Computed values

Calculations on kesterite Ag₂SnTe₄Zn with r2SCAN+rVV10 yield a bulk modulus of 47 GPa.
Calculations on AuCs₄I₃ [Cmmm] with r2SCAN+rVV10 yield an energy of formation of -1.37 eV per atom.
With r2SCAN + SOC, we obtain for Al₂Ge₂O₈Sr [P3̄] a valence spin splitting of 0.00 meV, a valence spin splitting coefficient α of 0.00 eV Å, a conduction spin splitting of 0.00 meV and a conduction spin splitting coefficient α of 0.00 eV Å.
With r²SCAN, we obtain for ScSi [Cmcm] a nearest neighbours (Si–Si) of 2.41 Å and a nearest neighbours (Sc–Si) of 2.77 Å.
With r²SCAN, we obtain for O₄RhSb [Pnc2] a distance to the next valence band of 0.57 eV.
Calculations on NiPtTe2 [R3m] with r2SCAN+rVV10 yield an energy of formation of -0.24 eV per atom.
With r²SCAN, we obtain for Cu₂GaLaSi [P4/nmm] a nearest neighbours (Cu–Si) of 2.39 Å, a nearest neighbours (Cu–Ga) of 2.51 Å and a nearest neighbours (La–Si) of 3.18 Å.
With r2SCAN+U, we obtain for MgMn₃NiO₈ [R3̄m] a bulk over shear modulus of 1.59, a longitudinal sound speed of 6.97 km/s, a transverse sound speed of 4.08 km/s, a mean sound speed of 4.52 km/s, a Debye temperature of 610 K and a minimum lattice thermal conductivity of 1.7 W/(m K).
With r²SCAN, we obtain for B₅Ir₃Mo₂ [Imm2] a nearest neighbours (B–B) of 1.78 Å, a nearest neighbours (Ir–B) of 2.16 Å and a nearest neighbours (Mo–B) of 2.20 Å.
Calculations on LiMoO₂ [R3̄m] with r2SCAN+U shifted to the HSE06 gap yield a refractive index at long wavelengths of 2.30, an electronic permittivity of 5.29, a refractive index at 589 nm of 2.42, a birefringence at long wavelengths of 0.273, a birefringence at 589 nm of 0.365 and a Abbe number of 12.
With r2SCAN+rVV10, we obtain for FN₃O₂S [Cc] a calculated band gap of 4.89 eV.
With r²SCAN, we obtain for Ga₁₂MgY₄ [Im3̄m] a unscreened plasma energy of free electrons of 4.30 eV, a lowest plasmon of 13.99 eV, a plasmonic quality −ε1/ε2 at 633 nm of 0.26, a sunlight absorbed by an opaque piece of 30 %, a daylight through a 10 nm film of 14 % and a mean interband ε2 from 800 to 2500 nm of 58.
Calculations on MnFe5 [Amm2] with r²SCAN yield a magnetisation of 2.73 T and a spin polarisation at Fermi level of -61 %.
Calculations on FeVZn₂ [I4/mmm] with r²SCAN yield a states at the Fermi level of 0.47 per eV per atom.
With r2SCAN+rVV10, we obtain for C₄H₁₀NO₅P [P1̄] an energy above hull of 218 meV/atom, a cohesive energy of 4.36 eV/atom and a density of 1.68 g/cm³.
Calculations on Ag₄Sn₂Sr [P4₂/mnm] with r²SCAN yield a states at the Fermi level of 0.49 per eV per atom.